Simulation summary

r2SCAN meta-GGA run on KBaCuH4 (P21/m) finished: occupation n_3p per K atom = 6.0, K 3p-band center vs. VBM (occupied states) = -14.17 eV, occupation n_5p per Ba atom = 6.0, Ba 5p-band center vs. VBM (occupied states) = -12.67 eV, occupation n_3d per Cu atom = 9.8, Cu 3d-band center vs. VBM (occupied states) = -1.69 eV
r2SCAN meta-GGA run on Ca2MgZn16 (R3m) finished: K_0 = 76 GPa
r²SCAN+SOC run on RbLiBi2Mo4O16 (C2/c) finished: VB spin splitting = 0.00 meV, valence-band spin-splitting coefficient α = 0.00 eV Å, spin splitting of the conduction band = 0.00 meV, CB spin-splitting coefficient α = 0.00 eV Å
r2SCAN meta-GGA run on Zr6RhAu5 (C2/m) finished: magnetic moment per atom = 0.00 Bohr magnetons per atom
r2SCAN meta-GGA run on Y2WCoSi2C (Cm) finished: interband contribution to ε_2 at 3 eV = 14, interband contribution to ε_2 at 5 eV = 8.4
r²SCAN+rVV10 run on KTlHfCl6 (P-31c) finished: average QTAIM charge of K = 0.87 e, average QTAIM charge of Tl = 0.80 e, average QTAIM charge of Hf = 2.51 e, average QTAIM charge of Cl = -0.70 e
r²SCAN+rVV10 shifted to the HSE06 gap run on C3H3NOS2 (P2_1/c) finished: RI (long-wavelength limit) = 1.92, electronic contribution to the dielectric constant = 3.67, index of refraction n for 589 nm light = 2.00, Δn (long-wavelength limit) = 0.466, birefringence at 589 nm = 0.575, Abbe number V_d = 13
r2SCAN meta-GGA run on Mg2TiIr5B2 (P4/mbm) finished: shear modulus G = 119 GPa, Young's modulus E = 306 GPa, Poisson's ratio = 0.29, ρ = 13.6 g cm⁻³, bulk modulus −V(∂P/∂V) = 237 GPa, universal anisotropy = 0.13